Calculated properties

crystal & space group & functional & net moment [μB per atom] \\
\hline
CdZnTe2 & I-42d & HSE06+D3 & 0.0 \\
Cs4Hg3Zn3Ge2Se12 & C2 & r²SCAN & 0.0 \\